Computed values

1. ZrPtSb (Pnma): HSE06 ΔE_f -0.95 eV per atom
2. ZnCdSr2O2Te2 (P3m1): SCAN+rVV10 ΔE_f -1.74 eV per atom
3. AgAsF4 (Pmn2_1): r2SCAN m_e* 0.78 mₑ
4. Pd4Co3Fe2 (C2/m): PBEsol mass density 10.39 g cm⁻³, average nearest-neighbor distance ⟨d_NN⟩ 2.540 Å, lattice parameter a 8.221 Å, b 3.738 Å, lattice parameter c 7.789 Å, conventional unit-cell parameter β 107.5 deg